First-principles data

r²SCAN predicts that monoclinic Ac2HgPuO8 (space group No. 10) has a 6d-projected electron count per Pu site in the occupied bands of 1.6, an occupied Pu 6d band center relative to the valence band maximum of -3.68 eV, a 5f-projected electron count per Pu site in the occupied bands of 4.7, an occupied Pu 5f band center relative to the valence band maximum of -2.24 eV, a 2p-projected electron count per O site in the occupied bands of 4.6 and an occupied O 2p band center relative to the valence band maximum of -2.02 eV.

r²SCAN gives monoclinic Zr2CoBi (space group No. 11) a 6p-projected electron count per Bi site in the occupied bands of 3.7 and a mean energy of the filled bismuth 6p states measured from the Fermi level of -3.42 eV.

r2SCAN+U+rVV10 predicts that CsCrCl3 (space group C2/c) has a 5p-projected electron count per Cs site in the occupied bands of 6.0, an occupied Cs 5p band center relative to the valence band maximum of -8.15 eV, a 3d-projected electron count per Cr site in the occupied bands of 4.6, an occupied Cr 3d band center relative to the valence band maximum of -2.08 eV, a 3p-projected electron count per Cl site in the occupied bands of 5.6 and an occupied Cl 3p band center relative to the valence band maximum of -3.73 eV.

r²SCAN gives tetragonal TaRh2Pt (space group No. 123) a 5d-projected electron count per Ta site in the occupied bands of 3.7, a mean energy of the filled tantalum 5d states measured from the Fermi level of -3.74 eV, a 4d-projected electron count per Rh site in the occupied bands of 8.2, a mean energy of the filled rhodium 4d states measured from the Fermi level of -3.12 eV, a 5d-projected electron count per Pt site in the occupied bands of 8.8 and a mean energy of the filled platinum 5d states measured from the Fermi level of -4.31 eV.

r2SCAN+rVV10 gives YBi4S7 (space group Cm) a 4d-projected electron count per Y site in the occupied bands of 1.7, a 6s-projected electron count per Bi site in the occupied bands of 2.0, a mean energy of the filled bismuth 6s states measured from the Fermi level of -11.60 eV, a 6p-projected electron count per Bi site in the occupied bands of 2.2, a 3p-projected electron count per S site in the occupied bands of 4.7 and a mean energy of the filled sulfur 3p states measured from the Fermi level of -3.97 eV.

r²SCAN gives orthorhombic YFeIn4 (space group No. 63) a 5p-projected electron count per In site in the occupied bands of 2.1 and a mean energy of the filled indium 5p states measured from the Fermi level of -3.28 eV.

r²SCAN predicts that monoclinic Pd3Pt4In (space group No. 12) has a 5p-projected electron count per In site in the occupied bands of 2.1 and a mean energy of the filled indium 5p states measured from the Fermi level of -4.30 eV.

r2SCAN+rVV10 predicts that triclinic CsH2TeCl8 (space group No. 2) has a 5p-projected electron count per Te site in the occupied bands of 2.6, a 3p-projected electron count per Cl site in the occupied bands of 5.4 and a mean energy of the filled chlorine 3p states measured from the Fermi level of -2.42 eV.

r2SCAN+rVV10 predicts that monoclinic TlNBr (space group No. 14) has a 4p-projected electron count per Br site in the occupied bands of 5.4 and an occupied Br 4p band center relative to the valence band maximum of -1.50 eV.

r2SCAN+rVV10 gives monoclinic C2H4N4O2S2 (space group No. 14) a 2p-projected electron count per C site in the occupied bands of 2.2, an occupied C 2p band center relative to the valence band maximum of -5.32 eV, a 1s-projected electron count per H site in the occupied bands of 0.5, an occupied H 1s band center relative to the valence band maximum of -8.04 eV, a 2p-projected electron count per O site in the occupied bands of 4.8 and an occupied O 2p band center relative to the valence band maximum of -3.79 eV.

r²SCAN gives hexagonal La3PdIn5 (space group No. 189) a 5d-projected electron count per La site in the occupied bands of 2.1, a mean energy of the filled lanthanum 5d states measured from the Fermi level of -1.90 eV, a 4f-projected electron count per La site in the occupied bands of 0.1, a mean energy of the filled lanthanum 4f states measured from the Fermi level of -1.52 eV, a 4d-projected electron count per Pd site in the occupied bands of 9.2 and a mean energy of the filled palladium 4d states measured from the Fermi level of -3.22 eV.

r²SCAN gives monoclinic Y2RuSn2 (space group No. 12) a 5p-projected electron count per Sn site in the occupied bands of 2.9 and a mean energy of the filled tin 5p states measured from the Fermi level of -2.60 eV.

r²SCAN predicts that monoclinic Zr2CuAl3 (space group No. 8) has a 4d-projected electron count per Zr site in the occupied bands of 3.2, a mean energy of the filled zirconium 4d states measured from the Fermi level of -1.88 eV, a 3d-projected electron count per Cu site in the occupied bands of 9.7, a mean energy of the filled copper 3d states measured from the Fermi level of -3.50 eV, a 3p-projected electron count per Al site in the occupied bands of 2.4 and a mean energy of the filled aluminum 3p states measured from the Fermi level of -2.91 eV.

r²SCAN predicts that tetragonal MoFeRhPt (space group No. 119) has a 4d-projected electron count per Mo site in the occupied bands of 5.2, a mean energy of the filled molybdenum 4d states measured from the Fermi level of -3.15 eV, a 3d-projected electron count per Fe site in the occupied bands of 6.5, a mean energy of the filled iron 3d states measured from the Fermi level of -3.25 eV, a 4d-projected electron count per Rh site in the occupied bands of 8.3 and a mean energy of the filled rhodium 4d states measured from the Fermi level of -3.18 eV.

r²SCAN gives cubic V6PdAs (space group No. 200) a 4p-projected electron count per As site in the occupied bands of 3.8 and a mean energy of the filled arsenic 4p states measured from the Fermi level of -4.99 eV.

r²SCAN gives tetragonal Ca2Rh4GaAs3 (space group No. 115) a 4d-projected electron count per Rh site in the occupied bands of 8.4, a mean energy of the filled rhodium 4d states measured from the Fermi level of -2.87 eV, a 4s-projected electron count per Ga site in the occupied bands of 1.3, a mean energy of the filled gallium 4s states measured from the Fermi level of -6.97 eV, a 4p-projected electron count per Ga site in the occupied bands of 2.2 and a 4s-projected electron count per As site in the occupied bands of 1.6.

r²SCAN predicts that trigonal La6ZnGe2S14 (space group No. 143) has a 5d-projected electron count per La site in the occupied bands of 1.7, a 4f-projected electron count per La site in the occupied bands of 0.2, an occupied La 4f band center relative to the valence band maximum of -1.35 eV, a 3d-projected electron count per Zn site in the occupied bands of 10, an occupied Zn 3d band center relative to the valence band maximum of -6.04 eV and a 4s-projected electron count per Ge site in the occupied bands of 1.2.

r²SCAN predicts that monoclinic VPd3Pt4 (space group No. 12) has a 3d-projected electron count per V site in the occupied bands of 3.7, a mean energy of the filled vanadium 3d states measured from the Fermi level of -2.40 eV, a 4d-projected electron count per Pd site in the occupied bands of 9.2, a mean energy of the filled palladium 4d states measured from the Fermi level of -3.03 eV, a 5d-projected electron count per Pt site in the occupied bands of 8.9 and a mean energy of the filled platinum 5d states measured from the Fermi level of -3.49 eV.

r²SCAN gives tetragonal Hf2TiPdN (space group No. 123) a 5d-projected electron count per Hf site in the occupied bands of 2.8, a mean energy of the filled hafnium 5d states measured from the Fermi level of -2.52 eV, a 3d-projected electron count per Ti site in the occupied bands of 2.7, a mean energy of the filled titanium 3d states measured from the Fermi level of -1.92 eV, a 4d-projected electron count per Pd site in the occupied bands of 9.1 and a mean energy of the filled palladium 4d states measured from the Fermi level of -3.46 eV.

r²SCAN predicts that monoclinic Sc2Co17C2 (space group No. 12) has a 3d-projected electron count per Sc site in the occupied bands of 1.9, a mean energy of the filled scandium 3d states measured from the Fermi level of -2.57 eV, a 3d-projected electron count per Co site in the occupied bands of 7.7, a mean energy of the filled cobalt 3d states measured from the Fermi level of -2.95 eV, a 2p-projected electron count per C site in the occupied bands of 3.5 and a mean energy of the filled carbon 2p states measured from the Fermi level of -5.04 eV.

r2SCAN+rVV10 gives Co2MnTe6 (space group C2/m) a 3d-projected electron count per Co site in the occupied bands of 8.0, a mean energy of the filled cobalt 3d states measured from the Fermi level of -1.64 eV, a 3d-projected electron count per Mn site in the occupied bands of 5.6, a mean energy of the filled manganese 3d states measured from the Fermi level of -3.31 eV, a 5s-projected electron count per Te site in the occupied bands of 1.9 and a mean energy of the filled tellurium 5s states measured from the Fermi level of -11.41 eV.

r²SCAN gives Cu2F5 (space group P-1) a 3d-projected electron count per Cu site in the occupied bands of 8.9, an occupied Cu 3d band center relative to the valence band maximum of -3.00 eV, a 2p-projected electron count per F site in the occupied bands of 5.6 and an occupied F 2p band center relative to the valence band maximum of -3.62 eV.

r²SCAN gives Cs2KTlF6 (space group Fm-3m) a 6p-projected electron count per Tl site in the occupied bands of 0.6, an occupied Tl 6p band center relative to the valence band maximum of -2.28 eV, a 2p-projected electron count per F site in the occupied bands of 5.7 and an occupied F 2p band center relative to the valence band maximum of -1.03 eV.

r²SCAN gives monoclinic CaTi2TeO8 (space group No. 12) a 2p-projected electron count per O site in the occupied bands of 5.0 and an occupied O 2p band center relative to the valence band maximum of -2.54 eV.

r²SCAN predicts that hexagonal CaMgNi3B (space group No. 191) has a 3d-projected electron count per Ni site in the occupied bands of 8.9, a mean energy of the filled nickel 3d states measured from the Fermi level of -2.07 eV, a 2p-projected electron count per B site in the occupied bands of 2.9 and a mean energy of the filled boron 2p states measured from the Fermi level of -4.27 eV.

r2SCAN+rVV10 gives trigonal Cs3LaU2Se9 (space group No. 164) a 5f-projected electron count per U site in the occupied bands of 2.9, an occupied U 5f band center relative to the valence band maximum of -1.56 eV, a 4p-projected electron count per Se site in the occupied bands of 4.4 and an occupied Se 4p band center relative to the valence band maximum of -2.00 eV.

r²SCAN gives orthorhombic MgIrB4 (space group No. 55) a 5d-projected electron count per Ir site in the occupied bands of 7.7, a mean energy of the filled iridium 5d states measured from the Fermi level of -4.47 eV, a 2p-projected electron count per B site in the occupied bands of 2.7 and a mean energy of the filled boron 2p states measured from the Fermi level of -5.46 eV.

r²SCAN predicts that monoclinic CrMnB (space group No. 15) has a 3d-projected electron count per Cr site in the occupied bands of 5.1, a mean energy of the filled chromium 3d states measured from the Fermi level of -2.49 eV, a 3d-projected electron count per Mn site in the occupied bands of 5.8, a mean energy of the filled manganese 3d states measured from the Fermi level of -2.45 eV, a 2p-projected electron count per B site in the occupied bands of 2.7 and a mean energy of the filled boron 2p states measured from the Fermi level of -4.53 eV.

r²SCAN gives orthorhombic CuAu14Sb (space group No. 38) a 3d-projected electron count per Cu site in the occupied bands of 9.8, a mean energy of the filled copper 3d states measured from the Fermi level of -2.44 eV, a 5d-projected electron count per Au site in the occupied bands of 9.8, a mean energy of the filled gold 5d states measured from the Fermi level of -4.33 eV, a 5s-projected electron count per Sb site in the occupied bands of 1.8 and a mean energy of the filled antimony 5s states measured from the Fermi level of -9.56 eV.

r²SCAN gives monoclinic PdPt2F9 (space group No. 5) a 4d-projected electron count per Pd site in the occupied bands of 8.6, an occupied Pd 4d band center relative to the valence band maximum of -1.26 eV, a 5d-projected electron count per Pt site in the occupied bands of 7.5, an occupied Pt 5d band center relative to the valence band maximum of -4.64 eV, a 2p-projected electron count per F site in the occupied bands of 5.5 and an occupied F 2p band center relative to the valence band maximum of -5.54 eV.

r²SCAN predicts that orthorhombic CaBeZr2N4 (space group No. 63) has a 4d-projected electron count per Zr site in the occupied bands of 2.1, an occupied Zr 4d band center relative to the valence band maximum of -3.04 eV, a 2p-projected electron count per N site in the occupied bands of 4.3 and an occupied N 2p band center relative to the valence band maximum of -2.35 eV.

r²SCAN gives rhombohedral Ba2LaRh9 (space group No. 166) a 4d-projected electron count per Rh site in the occupied bands of 8.3 and a mean energy of the filled rhodium 4d states measured from the Fermi level of -2.20 eV.